aqueous-phase silicon–oxygen bond scission by HF in silicon oxynitride modeled as the Si(NH2)2(OH)-OSiH3 cluster, 3 further explicit waters, etchant at 1 mol/L, associative path by LC-ωPBE-D3(BJ)/SMD//B3LYP-D4 (remark: this method missed its lab check) => ΔG(INT3, adduct) vs. separated reactants at 25 °C -52.0 kJ mol⁻¹, ΔG‡ of TS4 measured from the separated reactants (Si–F bond-forming step, 25 °C) -17.0 kJ mol⁻¹, ΔG(INT4) vs. separated reactants (adduct, 25 °C) -70.9 kJ mol⁻¹, free energy of TS5 (Si-O bond breaking) at 25 °C with respect to the separated reactants 4.4 kJ mol⁻¹, product-complex free energy at 25 °C, referenced to the free reactants -37.2 kJ mol⁻¹
surface step CH3C(CH)O* + O* → CH3C(C)O* + OH* on the (111) face of nickel by optB88-vdW//rev-vdW-DF2 (remark: not checked against measurements) => reaction energy relative to isolated adsorbed species, without coadsorbate interactions 0.21 eV
non-crystalline HfO2 carrying 6.7 OH per nm² of surface, C atom (bonded to 2 H, O and C; one of 4 alike) of intact adsorbed Si(OEt)4, coverage 0.84 per nm² by r²SCAN+rVV10 (remark: one small patch, and a learned potential made the glass; a bond of the surface opens) => C–H bond length 1.09 angstrom, C–O bond length 1.45 angstrom, d(C–C) 1.51 angstrom, vertical position with respect to the top non-H surface atom prior to adsorption 0.8 angstrom
wz-Al0.75Sc0.25N with a cation-site La concentration of 2.08%, stress-free, one quasi-random Al35Sc12LaN48 cell by HSE06 => longitudinal sound velocity v33^D 9.17 km/s
Si DB with Si_2O backbonding near the SiO2/Si(001) interface, 1.2 Å into the Si from interface 1, total charge 0, reaction: Si-H + HF → Si-F + H2 by HSE06 + transition-state theory with a kT/h prefactor (remark: one path at one site in one model; the reactants have a lower arrangement; not checked against measurements) => log10 of the ZPE-corrected forward rate constant in s⁻¹ at 125 °C 1.5, log10 of the ZPE-corrected forward rate constant in s⁻¹ at 400 °C 6.4
pristine NiAl (110) facet, B atom (bonded to 3 Cl, and to Ni of the surface) of intact adsorbed BCl3, coverage 1.08 per nm² by PBEsol ΔSCF on r²SCAN+rVV10 geometries (remark: its lab check passed, but had no case like this) => B 1s binding energy (referenced to the Fermi level, calibrated to one measured line) 191.48 eV
the aqueous reaction H3PO4 + Si(OH)3(OGe(OH)3) → P(O)(OH)2(OGe(OH)3) + Si(OH)4, undissociated molecules at 1 mol/L in pure water, no explicit solvent by ωB97M-V/C-PCM//B3LYP-D4 (remark: checked against only a few measurements) => G(products) − G(reactants) at 25 °C 7.5 kJ mol⁻¹
amorphous multicomponent oxide with In, Ga and Zn cations in a mole ratio of 1:4:1, Ga atom (with a share of the trapped electrons; neighbours O at 1.84, 1.85 and 1.97 Å; nearest metal Ga at 2.46 Å; 1.34 Å from the defect) at an O vacancy (charge 0; the missing O was bonded to 1 In and 2 Ga; nearest metals Ga at 1.3 Å, Ga at 1.6 Å, In at 2.2 Å, In at 3.4 Å and Ga at 3.4 Å) by r2SCAN (remark: a learned potential made the glass) => excess s-electron population in the atomic sphere over that of the same atom in the absence of the defect 0.09